First-principles data

When WSn3Se8 in P-3m1 is calculated with rVV10, the mean atomic volume is 25.7 Å3/atom. We ran PBE+U on LiCo11O17 in R3m, #160 and found that its total magnetic moment per atom is 0.20 μB per atom. When NiCo2Si6 in P-3m1, #164 is calculated with LDA, the electronic DOS in a window of about ±0.2 eV centered on the Fermi energy is 0.227 states/eV per atom. When CoNiCu2 in P4mm, #99 (-3.6% biaxial (001) strain at constant perpendicular cell length) is calculated with EAM (force field), the ΔE vs. the undeformed cell is 32.74 meV per atom and the direction-averaged in-plane stress σip (positive for tension) is -14.46 GPa. We ran PBEsol on L11 PtPd (-3% biaxial (0001) strain at constant perpendicular cell length) (remark: without LO-TO splitting) and found that its top zone-centre optical mode is 245 cm⁻¹. When 4H-SnS2 is calculated with LAK (remark: doubtful: it includes the strain energy of another functional's geometry), the ΔEf is -0.50 eV per atom. Measurements on SnS2 (P-3m1) find a formation enthalpy of -153.6 kJ/mol (298 K). When WMo5 in P2/m is calculated with AM05 (remark: doubtful: it includes the strain energy of another functional's geometry), the ΔEf is 0.00 eV per atom. We ran r2SCAN on SrAlSn in P63/mmc, #194 and found that its mean atomic volume is 28.8 Å3/atom.